Simulation summary

With RPBE on rescaled r²SCAN geometries, we obtain for the bound O–vacancy pair, with the vacancy on the Ti site, in tetragonal TiTaN2 (No. 141) (O with 1 Ti + 2 Ta + 3 N neighbours) (remark: not checked against measurements; the real crystal is probably full of vacancies, unlike this ideal one) a binding energy of interstitial oxygen to the vacancy excluding ZPE (positive for attraction) of 0.88 eV and a trapping energy of interstitial oxygen at the vacancy (positive if trapping is favourable, including r2SCAN zero-point energy) of 0.89 eV.

Calculations on the bound O–vacancy pair, with the vacancy on the Zr site, in cubic ZrN (No. 225) (O coordination: 3 Zr + 4 N) with PBEsol on rescaled r²SCAN geometries (remark: not checked against measurements; a site further from the vacancy may bind it more) yield a binding energy of interstitial oxygen to the vacancy excluding ZPE (positive for attraction) of 0.15 eV and a trapping energy of interstitial oxygen at the vacancy (positive if trapping is favourable, including r2SCAN zero-point energy) of 0.17 eV.

Calculations on the bound O–vacancy pair, with the vacancy on the Al site, in cubic PtAl2 (No. 225) (3-fold Al-coordinated O, one Pt atom transferred from the Pt to the Al sublattice) with RPBE on rescaled r²SCAN geometries (remark: not checked against measurements; the lowest interstitial has a host atom off its site, which may take a high barrier to reach; in the undisturbed crystal it would dissolve less, bind to vacancies more strongly and perhaps move faster) yield a binding energy of interstitial oxygen to the vacancy excluding ZPE (positive for attraction) of 0.32 eV and a trapping energy of interstitial oxygen at the vacancy (positive if trapping is favourable, including r2SCAN zero-point energy) of 0.32 eV.